Calculated properties

DFT-r2SCAN predicts that an O atom (bonded to 1 In and 2 Ga; 2.90 Å from the defect) at an O vacancy (charge +2; the missing O was bonded to 2 In and 1 Ga; nearest metals In at 2.1 Å, Ga at 2.5 Å, In at 2.6 Å, In at 3.2 Å and In at 3.3 Å) in amorphous In-Ga oxide (In:Ga = 1:1) (remark: not checked against measurements; a learned potential made the glass; includes a lasting rearrangement of the glass; without the cell's charged background, about 0.2 eV higher per unit of positive charge; with the core hole its sign may differ) has an initial-state oxygen 1s core-electron binding energy minus its mean value in the film without defects of 0.30 eV and an initial-state ΔBE(O 1s) vs. the same atom without the defect of 0.30 eV.

PBE0-D3(BJ) gives gaseous Zn(MeCp)2 a smallest Zn-C interatomic distance, central atom to ligand of 1.973 Å, a maximum centre–ligand Zn–C bond distance of 3.294 Å, an IAO partial charge of the central Zn atom of 1.45 e and a q_Bader(Zn), central atom of 0.94 e.